Calculated properties

| compound | space group | theory | average volume per atom [Å³/atom] |
|---|---|---|---|
| zinc-blende AlP | F-43m | DFT (PBEsol) | 20 |